Calculated properties

interstitial hydrogen near the interface between Al2O3 and Si(001), amorphous Al2O3 against the lower Si(001) face, interface 2, 0.8 Å into the Al2O3, with 1 O bond(s) at charge +1 and 1 Si bond(s) at charge -1; TASK (remark: one site in one model; one charge is only metastable; the defect moves or rebonds away from this site; its depth differs with its charge; the same calculation in HSE06 missed its lab check); 0/-1 trap level above the silicon valence band edge: -1.45 eV
interstitial H near the interfaces of the Si(001)/SiO2/ZrO2 stack, 1.4 Å into a-SiO2 from interface 2 (first SiO2-ZrO2 interface), bonded to 1 O for q = +1, to 3 Zr for q = -1; r²SCAN (remark: one site in one model; its depth differs with its charge; the same calculation in HSE06 missed its lab check); +1/-1 trap level above the silicon valence band edge: 0.53 eV
vacant O site near the interface of the HfO2/SiO2 stack on the (110) face of Si, SiO2 side of interface 1 between the upper Si(110) surface and amorphous SiO2, depth 1.2 Å, site coordinated to 2 Si; HSE (remark: one site in one model; one charge is only metastable; the defect moves or rebonds away from this site; this method missed its lab check); 0/-1 trap level above the silicon valence band edge: 1.60 eV; separation of the Si conduction-band bottom from the 0/-1 charge-state transition level, E_CBM − ε: -0.48 eV; thermodynamic transition level ε(0/-1) relative to the valence band maximum of amorphous SiO2: 5.18 eV; CTL (0/-1) depth below the a-SiO2 CBM: 2.29 eV; thermodynamic transition level ε(0/-1) relative to the valence band maximum of amorphous HfO2: 4.46 eV; CTL (0/-1) depth below the a-HfO2 CBM: 1.10 eV
single Si vacancy in the near-interface region of Si4O5N2 on (001)-oriented Si, 3.4 Å into the Si from interface 1, at a site bonded to 4 Si; TASK (remark: one site in one model; a nearby site is lower; a lower state of another sort isn't counted; a broken-symmetry spin state; the same calculation in HSE06 missed its lab check); 0/-1 trap level above the silicon valence band edge: 0.54 eV
near-interface N vacancy in Si3N4/Si(001), depth in a-Si3N4 = 0.3 Å, relative to interface 1; HISS (remark: one site in one model; a nearby site is lower; a lower state of another sort isn't counted; the carrier is trapped on other atoms nearby; the defect moves or rebonds away from this site; the same calculation in HSE06 missed its lab check); +1/0 trap level above the silicon valence band edge: 0.10 eV
W on Si's site near the interface of SiO2 on Si(001) (model 3), within a-SiO2, 1.4 Å beyond interface 2, first shell of 4 O; r²SCAN (remark: one site in one model; one charge is only metastable; includes a wider rearrangement of the stack; the same calculation in HSE06 missed its lab check); 0/-1 trap level above the silicon valence band edge: 1.47 eV
interstitial O near the interface of HfO2 on Si(001), 0.7 Å into the Si from interface 1, the upper (001) face of Si against HfO2, bonded to 2 Hf + 1 Si at charge 0, bonded to 3 Hf at charge -2; HSE (remark: one site in one model; one charge is only metastable; includes a wider rearrangement of the stack; its rebonding leaves an atom further out short of a bond; the defect moves or rebonds away from this site; not converged with the cell's size; its depth differs with its charge; this method missed its lab check); 0/-1 trap level above the silicon valence band edge: 2.67 eV; separation of the Si conduction-band bottom from the 0/-1 charge-state transition level, E_CBM − ε: -1.54 eV; thermodynamic transition level ε(0/-1) relative to the valence band maximum of amorphous HfO2: 4.88 eV; CTL (0/-1) depth below the a-HfO2 CBM: 0.67 eV
near-interface N vacancy in Si2N2O/Si(001), within a-Si2N2O, 1.4 Å beyond interface 1, first shell of 3 Si; r²SCAN (remark: one site in one model; one charge is only metastable; the same calculation in HSE06 missed its lab check); +1/0 trap level above the silicon valence band edge: 1.35 eV